Computed values

Formula, Space group, Case, Method, Result
monoclinic TiAl7, C2/m, "Nb_Ti, 1 in 9", DFT (PBEsol), substitution energy 0.16 eV
Ta2NbSiC4, P3m1, -, HSE06 hybrid DFT, density of states within about 0.2 eV of the Fermi level 0.388 states/eV per atom
Ti4AuC2Sb, P-6m2, "(11-20) surface, 7.8 Å film", r2SCAN meta-GGA, calculated band gap 0.00 eV
GeAs2, -, sheet, HSE06 hybrid DFT, electron affinity 3.72 eV